Calculated properties

r2SCAN+rVV10 run on Zn₄Cd₄CuNi₃ (Pm) finished: E_compound − E_competing phases = 39 meV/atom, N(EF) = 0.34 per eV per atom
r²SCAN run on IrMn₂ (Cmcm) finished: E_compound − E_competing phases = -9 meV/atom, N(EF) = 0.45 per eV per atom
r²SCAN run on Ba3Nb2Mo2O12 (Fdd2) finished: E_compound − E_competing phases = 40 meV/atom, N(EF) = 0.11 per eV per atom
r2SCAN+rVV10 run on SnBiTe₃ (P3̄1m) finished: E_compound − E_competing phases = 47 meV/atom